Relaxed structures from a DFT study of the aqueous cleavage of the Si-O bond of SiF3-OGa(OH)2(H2O) (a cluster model of a silicate of Ga) by water (helped by H3PO4); 3 further explicit waters

They can include metastable forms and fragments. Learned potentials proposed many of the starting structures.

The reactants' complex (3 F, 1 Ga, 15 H, 12 O, 1 P and 1 Si atoms, singlet), relaxed in B3LYP-D4 in a continuum of water:
33
pbc="F F F"
O -0.54 1.707 -0.862
Ga -0.907 -0.311 -0.987
O -2.006 -0.188 0.498
O 0.98 -0.656 -0.801
O -1.404 -0.109 -2.769
Si -0.995 0.811 -3.969
F -1.359 0.15 -5.373
F -1.72 2.231 -3.981
F 0.565 1.137 -4.046
O 2.637 1.315 -0.434
O 0.518 2.438 3.832
P 0.429 1.442 2.576
O 0.776 2.195 1.305
O 1.302 0.273 2.927
O -1.108 1.058 2.559
O -0.623 -3.548 1.055
O -1.262 -2.312 -1.147
O 1.492 -1.888 1.44
H -1.354 2.236 -0.877
H -2.385 -1.04 0.761
H 1.61 0.138 -0.764
H 1.21 -1.21 0.014
H 2.698 1.968 -1.148
H 2.078 1.741 0.265
H 0.056 3.283 3.702
H 0.138 -2.983 1.339
H -0.058 1.953 -0.003
H 1.438 -1.09 2.048
H -1.297 -3.447 1.745
H -1.043 -2.838 -0.309
H -0.798 -2.743 -1.884
H 2.376 -2.268 1.558
H -1.443 0.556 1.731

The products' complex (3 F, 1 Ga, 15 H, 12 O, 1 P and 1 Si atoms, singlet), relaxed in B3LYP-D4 in a continuum of water:
33
pbc="F F F"
O -0.893 0.3 -1.792
Ga 0.765 -0.613 -1.126
O 1.222 0.555 0.233
O 2.578 -1.639 -0.811
O -0.061 -2.228 -0.751
Si -2.132 1.828 1.541
F -3.492 1.189 2.313
F -2.706 3.346 1.733
F -0.752 2.469 0.746
O 0.226 1.834 -3.777
O 0.724 -3 1.556
P 0.609 -1.948 2.719
O 0.968 -2.565 4.017
O 1.525 -0.712 2.414
O -0.889 -1.442 2.624
O -1.162 1.181 2.75
O 1.504 -0.297 -2.92
O -2.496 1.002 0.129
H -1.517 0.619 -1.067
H 1.374 -0.186 1.531
H 3.341 -1.062 -0.64
H 2.535 -2.244 -0.049
H 0.619 2.71 -3.628
H 1.165 0.53 -3.376
H 0.353 -2.71 0.64
H 0.569 1.274 0.34
H -0.733 1.036 -2.425
H -3.288 0.445 0.172
H -0.227 1.435 2.692
H 2.469 -0.338 -3.03
H -1.025 -2.173 -0.834
H -0.148 1.862 -4.673
H -1.025 -0.457 2.748

An intermediate (3 F, 1 Ga, 15 H, 12 O, 1 P and 1 Si atoms, singlet), relaxed in B3LYP-D4 in a continuum of water:
33
pbc="F F F"
O -1.207 -2.595 0.676
Ga 0.397 -1.28 0.505
O 0.076 -0.692 2.311
O 1.798 0.13 0.298
O -0.521 -0.47 -0.977
Si -2.085 0.185 -1.14
F -1.771 0.498 -2.765
F -2.351 -0.161 0.495
F -3.287 -0.839 -1.551
O -2.424 1.791 -0.833
O -0.123 1.748 2.727
P -0.028 2.806 1.651
O 0.85 2.483 0.474
O -1.481 3.236 1.17
O 0.529 4.162 2.295
O 1.082 -0.422 -2.927
O 1.609 -2.626 0.214
O 2.873 -2.259 -2.136
H -2.027 -2.118 0.909
H -0.67 -1.117 2.766
H 2.545 0.047 0.912
H 1.445 1.092 0.375
H -0.004 0.35 2.473
H -2.363 2.37 -1.609
H 0.681 -0.726 -3.756
H -1.866 2.66 0.446
H -1.103 -3.306 1.332
H 3.752 -1.892 -1.954
H 1.787 -1.092 -2.703
H 1.214 -3.51 0.244
H 2.47 -2.431 -1.243
H 0.096 -0.431 -1.819
H 0.111 4.408 3.138

An intermediate (3 F, 1 Ga, 15 H, 12 O, 1 P and 1 Si atoms, singlet), relaxed in B3LYP-D4 in a continuum of water:
33
pbc="F F F"
O -0.379 1.376 0.789
Ga 1.331 0.895 0.072
O 1.935 2.443 -0.671
O 1.032 -0.419 -1.306
O 2.285 0.006 1.329
Si 2.291 -1.444 2.031
F 3.944 -1.595 2.189
F 2.211 -2.791 1.119
F 2.091 -1.509 3.645
O 0.007 3.059 -2.534
O -0.844 -1.923 -0.329
P -2.155 -1.245 -0.687
O -2.276 -1.126 -2.269
O -3.387 -2.184 -0.316
O -2.4 0.084 -0.029
O -0.391 0.527 -3.276
O 0.356 -1.603 2.02
O -0.629 0.575 3.317
H -0.438 1.22 1.773
H 2.82 2.357 -1.06
H 0.601 -0.055 -2.144
H 0.381 -1.123 -0.978
H -0.724 3.464 -2.044
H 0.723 2.919 -1.863
H -0.128 -1.73 1.148
H -1.624 -0.491 -2.681
H -3.294 -3.11 -0.602
H -1.195 0.868 0.406
H -0.335 1.505 -3.07
H -0.127 0.419 -4.203
H -0.102 -0.885 2.524
H -0.05 0.909 4.021
H -1.53 0.608 3.677

An intermediate (3 F, 1 Ga, 15 H, 12 O, 1 P and 1 Si atoms, singlet), relaxed in B3LYP-D4 in a continuum of water:
33
pbc="F F F"
O -1.389 1.94 0.062
Ga 0.175 0.963 -0.369
O 0.555 2.482 -1.79
O -0.703 -0.088 -1.86
O 0.031 -0.495 0.848
Si 0.748 -1.897 1.152
F 1.983 -1.335 2.158
F 1.849 -2.583 0.168
F 0.128 -2.799 2.346
O 1.981 0.317 -1.16
O -4.752 -1.394 0.606
P -3.425 -0.795 0.294
O -3.603 0.716 -0.154
O -2.546 -0.732 1.637
O -2.571 -1.512 -0.759
O 1.308 2.074 0.942
O -0.522 -2.857 0.007
O 3.534 0.585 1.02
H -1.354 2.275 0.97
H 1.053 2.212 -2.579
H -1.037 0.452 -2.593
H -1.484 -0.633 -1.509
H 1.982 -0.533 -1.629
H 2.74 0.315 -0.523
H -0.139 -3.239 -0.799
H -0.246 2.932 -2.107
H -1.586 -0.554 1.437
H -2.713 1.247 -0.101
H 2.214 1.701 1.107
H 1.436 2.995 0.659
H -1.368 -2.356 -0.277
H 3.251 -0.16 1.588
H 4.468 0.757 1.211

An intermediate (3 F, 1 Ga, 15 H, 12 O, 1 P and 1 Si atoms, singlet), relaxed in B3LYP-D4 in a continuum of water:
33
pbc="F F F"
O -0.433 2.285 0.356
Ga 0.828 1.005 -0.646
O 0.903 2.625 -1.975
O -1.045 -2.327 -1.301
O 0.798 -0.227 0.819
Si 1.634 -1.58 1.134
F 1.848 -1.294 2.772
F 3.247 -1.604 0.894
F 0.835 -2.964 1.466
O 1.949 0.036 -1.837
O -3.875 -0.036 2.255
P -2.642 -0.303 1.268
O -2.64 0.856 0.288
O -1.389 -0.163 2.238
O -2.719 -1.682 0.677
O -0.823 0.33 -1.601
O 1.538 -2.175 -0.674
O 2.402 2.009 0.275
H -0.124 2.485 1.255
H 0.969 2.355 -2.906
H -1.46 -2.943 -1.923
H -1.696 -2.175 -0.557
H 1.802 -1.374 -1.268
H 2.869 0.333 -1.797
H 0.595 -2.376 -0.93
H 0.15 3.237 -1.92
H -0.513 -0.148 1.727
H -1.343 1.869 0.453
H -0.833 -0.663 -1.671
H -1.632 0.527 -1.052
H -4.094 -0.784 2.836
H 2.425 1.906 1.241
H 2.469 2.963 0.099

The products' complex (3 F, 1 Ga, 15 H, 12 O, 1 P and 1 Si atoms, singlet), relaxed in B3LYP-D4 in a continuum of water:
33
pbc="F F F"
O -1.396 1.93 -1.242
Ga -0.56 0.165 -1.927
O 1.089 0.806 -0.949
O 0.585 -1.455 -2.425
O -1.247 -0.783 -0.283
Si -0.596 1.599 2.609
F -1.772 1.305 3.795
F -0.347 3.096 3.211
F 0.578 1.909 1.407
O -1.964 -0.269 -3.069
O 2.32 -1.488 -0.456
P 1.838 -2.074 0.855
O 2.751 -3.369 1.083
O 2.248 -1.125 2.06
O 0.373 -2.409 0.924
O 0.349 0.332 3.152
O 0.286 1.197 -3.515
O -1.731 1.402 1.379
H -2.246 2.11 -1.677
H 1.689 0.039 -0.72
H 1.281 -1.659 -1.73
H 0.064 -2.263 -2.559
H -2.639 -0.776 -2.597
H 0.805 1.984 -3.278
H -0.355 1.483 -4.188
H 0.894 1.252 -0.09
H -1.58 1.911 -0.264
H -2.645 1.302 1.689
H 1.508 -0.555 2.431
H -0.019 -0.157 3.903
H -1.503 -0.14 0.415
H 2.545 -3.868 1.892
H -0.608 -1.433 0.164

An intermediate (3 F, 1 Ga, 15 H, 12 O, 1 P and 1 Si atoms, singlet), relaxed in B3LYP-D4 in a continuum of water:
33
pbc="F F F"
O -0.124 2.418 -1.275
Ga 0.923 1.075 -0.213
O 0.468 2.053 1.453
O 2.136 -0.093 0.869
O -0.656 -0.033 -0.049
Si -2.372 0.242 0.516
F -2.26 -1.289 1.36
F -3.977 0.41 1.032
F -2.876 -0.612 -0.868
O 1.452 0.011 -1.85
O 0.951 -4.583 -0.654
P 0.579 -3.097 -0.203
O 1.737 -2.613 0.624
O 0.209 -2.237 -1.393
O -0.719 -3.343 0.69
O -1.76 1.067 1.964
O 2.534 2.295 -0.493
O -2.387 1.775 -0.356
H -0.087 2.27 -2.235
H 0.418 3.018 1.362
H 2.107 0.112 1.818
H 1.978 -1.101 0.776
H 1.09 -0.931 -1.785
H 3.404 1.86 -0.465
H 0.295 -5.005 -1.235
H -1.71 0.482 2.733
H -1.104 2.245 -0.976
H -2.867 2.478 0.103
H -0.477 1.707 1.761
H 2.522 2.839 -1.299
H -0.58 -0.82 -0.631
H 2.41 -0.058 -1.997
H -1.256 -2.539 0.918

An intermediate (3 F, 1 Ga, 15 H, 12 O, 1 P and 1 Si atoms, singlet), relaxed in B3LYP-D4 in a continuum of water:
33
pbc="F F F"
O -0.111 2.452 -1.253
Ga 0.935 1.118 -0.144
O 0.534 2.018 1.482
O 2.163 -0.125 0.86
O -0.663 -0.032 -0.051
Si -2.342 0.18 0.49
F -2.242 -1.364 1.272
F -3.859 0.427 1.178
F -2.954 -0.586 -0.879
O 1.428 0.058 -1.822
O 0.993 -4.58 -0.766
P 0.615 -3.124 -0.231
O 1.795 -2.659 0.573
O 0.182 -2.211 -1.36
O -0.648 -3.427 0.697
O -1.606 0.899 2.079
O 2.588 2.292 -0.546
O -2.348 1.76 -0.26
H -0.087 2.273 -2.207
H 0.443 2.975 1.364
H 2.138 0.051 1.815
H 2.016 -1.128 0.742
H 1.075 -0.882 -1.768
H 3.445 1.843 -0.442
H 0.318 -4.994 -1.33
H -2.222 1.462 2.574
H -1.076 2.292 -0.944
H -3.032 2.367 0.051
H -0.719 1.446 1.912
H 2.605 2.706 -1.426
H -0.529 -0.857 -0.577
H 2.384 -0.008 -1.984
H -1.22 -2.643 0.903

An intermediate (3 F, 1 Ga, 15 H, 12 O, 1 P and 1 Si atoms, singlet), relaxed in B3LYP-D4 in a continuum of water:
33
pbc="F F F"
O -3.361 -0.452 0.824
Ga -1.413 -0.347 0.138
O -1.871 -0.205 -1.705
O -0.925 -0.376 2.121
O 0.52 -0.416 -0.196
Si 1.548 -1.097 -1.488
F 2.626 -1.705 -0.347
F 2.475 -1.648 -2.78
F 2.421 0.404 -1.519
O -1.55 1.654 0.322
O 2.728 2.196 0.455
P 1.688 2.125 1.666
O 2.458 2.936 2.806
O 1.487 0.675 2.055
O 0.439 2.905 1.37
O 0.387 -0.294 -2.749
O -1.474 -2.376 0.086
O 0.525 -2.501 -1.506
H -3.855 0.383 0.751
H -2.431 -0.932 -2.012
H -0.036 0.068 2.276
H -1.568 0.063 2.702
H -1.728 2.079 -0.533
H -1.274 -2.797 0.938
H 2.591 1.529 -0.264
H 0.658 0.604 -3.001
H -3.909 -1.129 0.39
H 0.591 -3.054 -2.295
H -0.608 -0.239 -2.398
H -0.702 -2.599 -0.544
H 1.03 -0.125 0.598
H -0.758 2.146 0.737
H 3.289 2.526 3.102
